When K5NaSb2O8 (P2) is calculated with DFT (PBEsol) (remark: doubtful: the cell and its end members may not have kept one structure), the ΔH_mix relative to K3SbO4 (P2/c) and Na3SbO4 (P2/c) is 8.332 meV atom⁻¹.

When KNa5Sb2O8 (P2) is calculated with DFT (PBE) (remark: doubtful: it includes the strain energy of another functional's geometry), the ΔH_mix relative to K3SbO4 (P2/c) and Na3SbO4 (P2/c) is 0.529 meV atom⁻¹.